DFT results

1. cubic Fe2 Gd1 [Fd-3m, No. 227], along: 1 0 0: PBEsol ideal tensile strength (ITS) 18.5 GPa, ε at σ_max in tension 40 %